Calculated properties

According to DFT-r2SCAN, rhombohedral Pd₃Cu₃Sn₂ in R-3m, no. 166 (remark: doubtful: it includes the strain energy of another functional's geometry) has a ΔE_f of -0.25 eV/atom. According to DFT-PBE, orthorhombic Cr₂IrC₂ in Immm, no. 71 has a cell volume per atom of 10.1 A^3/atom.